Computed values

crystal	symmetry	case	method	result
InGa4Al2Sb7	R3m	-	MACE-MPA-0 (machine-learned potential)	volume 30.7 Å³/atom
Y₃CoTe	P2₁/m, #11	shear strain of +4.5% between the [010] and [100] directions	r2SCAN+rVV10	density of states within about 0.2 eV of the Fermi level 0.643 states/eV per atom
PbCd2SnTe4	Pmmm	-	r²SCAN	density of states within about 0.2 eV of the Fermi level 0.161 states/eV per atom
MoNb₂C	Cmcm, #63	-	PET-OMat-S (machine-learned potential)	volume 14.2 Å³/atom